First-principles data

formula & symmetry & theory & E_surf [J/m²] \\
\hline
(130)-oriented Th3In2C surface & Cmmm & DFT (r2SCAN) & 1.12 \\
(110)-oriented Ti4ZnBi2 surface & I4/mcm & DFT (r2SCAN) & 0.85 \\